First-principles data

Ti [P63/mmc], B_i, P_B2H6 = P_H2 = 1 bar, solid solution only, compounds not considered
functional: r2SCAN+rVV10 on rescaled r2SCAN geometries
remark: the same calculation in r2SCAN missed its lab check on heats of solution; beyond the dilute limit, so only a formal value
log10 of the boron solubility (atoms per host atom) at 100 °C: 12.6
log10 of the boron solubility (atoms per host atom) at 400 °C: 9.3
log10 of the boron solubility (atoms per host atom) at 800 °C: 7.9

interstitial O in amorphous InGaZnO4 of low density (5.24 g/cm³), at a site where it rests at charge 0 as a peroxide ion, with O bonded to Ga at 1.99 Å, In at 2.21 Å, and O bonded to Zn at 2.07 Å, In at 2.25 Å, Zn at 2.29 Å
functional: HSE06 (relaxed in HSE06)
remark: a learned potential made the glass; not checked against measurements, and a related check on crystals missed; one site in one model; includes a lasting rearrangement of the glass
(2−/0) thermodynamic transition level above the valence band edge: 1.38 eV

ligand-exchange pathway from TiBr4 + SiH2Cl2 to TiHBr3 + SiHBrCl2 in the gas phase
functional: r2SCAN-D4//ωB97X-D3(BJ)
remark: not checked against measurements
molar reaction enthalpy Δ_rH at T = 298 K: 99.4 kJ mol⁻¹

H2O on the Ti-ended clean TiN(111) slab, coverage 1.08 per nm², reacted: split into OH (on Ti) and H (on Ti), 1 O-H bond opened
functional: rev-vdW-DF2
remark: the same calculation in r2SCAN+rVV10 missed its lab check; other products may be lower
energy of reactive adsorption from the gas phase, negative for exothermic adsorption: -4.02 eV

regular Ga-O bond near the interface of Al2O3 on GaN(0001), 0.1 Å into the amorphous Al2O3 from interface 1, the Ga face, (0001), of GaN against Al2O3, total charge 0, reaction: Ga-O + H2 → Ga-H + H-O
functional: HSE06 + transition-state theory with a kT/h prefactor
remark: one path at one site in one model; not checked against measurements
log10(k_f/s⁻¹) with zero-point energy correction at 125 °C: 3.0
log10(k_f/s⁻¹) with zero-point energy correction at 400 °C: 7.3
decadic logarithm of the ZPVE-corrected rate constant of the reverse reaction in s⁻¹ at 125 °C: 9.9
decadic logarithm of the ZPVE-corrected rate constant of the reverse reaction in s⁻¹ at 400 °C: 11.4

Mo((CH3)3CNH)(NH2) adsorbed on Mo/N-terminated β-Mo2N(001)
functional: rev-vdW-DF2
remark: this method missed its lab check; the program warned about an electronic state
energy of formation from Mo(s), CH4(g), NH3(g) and H2(g): 0.91 eV

intermediate in the aqueous cleavage of the Si-N bond of Si(OH)3-NHSiH3 (a cluster model of silicon nitride) by HCl, 3 further explicit waters, etchant at 1 mol/L, its parts already together, associative path; at this point: adduct
functional: B3LYP-D4/C-PCM
length of the Si–N bond to the leaving group: 1.902 Å
interatomic distance between Si and Cl in the new bond: 2.405 Å
angle subtended at the central atom by the added group and the leaving group: 180 degrees

gas-phase dissociative electron attachment e⁻ + La(OMe) → La + OCH3⁻
functional: ωB97M-V//ωB97X-D3(BJ)
remark: not checked against measurements; an atom's spin-orbit lowering may be too small
thermochemical threshold at 0 K: 3.45 eV

Al at the Σ11 (113)[1-10] symmetric tilt grain boundary in fcc Cu, one solute atom per 0.85 nm²
functional: RPBE
remark: only its sign in r2SCAN was checked against measurements
Rice-Wang change in work of separation per solute atom, solute left in its as-cleaved position (negative if embrittling): 0.17 eV

single oxygen vacancy near the interface between (100)-oriented orthorhombic Hf0.5Zr0.5O2 and the amorphous SiO2 beneath it, 1.8 Å into the orthorhombic Hf0.5Zr0.5O2 from interface 1, total charge 0, reaction: the O vacancy + H2 → 2 H on its cations
functional: r2SCAN+rVV10
remark: one path at one site in one model; not checked against measurements
formation energy of the initial state from the neutral site and gas-phase H2: -0.04 eV
TS energy referenced to the separated reactants, neutral site and gas-phase H2: 0.35 eV
relative energy of the final state (zero: separated neutral site and H2 gas molecule): -1.18 eV

gaseous MoCpCl(CO)3, name: tricarbonylchloro(cyclopentadienyl)molybdenum
functional: ωB97M-V without VV10//ωB97X-D3(BJ)
remark: not checked against measurements
electronic contribution to the mean static polarizability: 22.2 Å³

beta-Si3N4, Sb_Si, charge state +1, free-carrier scattering neglected, directionally averaged
functional: PBEsol (partly with r2SCAN force constants) + T-matrix and Boltzmann transport
remark: the same calculation in r2SCAN missed its lab check on dopants that give free carriers; the defect's scattering is probably a little low; may not be converged in the phonon mesh; this method makes the pure crystal's conductivity far too high
κ_L at room temperature with 1 × 10¹⁷ defects/cm³: 162 W m⁻¹ K⁻¹
phononic thermal conductivity at room temperature with 1 × 10¹⁸ defects per cubic centimeter: 156 W m⁻¹ K⁻¹
phonon contribution to the thermal conductivity at room temperature with 1 × 10¹⁹ defects per cm³: 123 W m⁻¹ K⁻¹
lattice thermal conductivity κ_L (300 K, 1e20 defects/cm³): 59.8 W m⁻¹ K⁻¹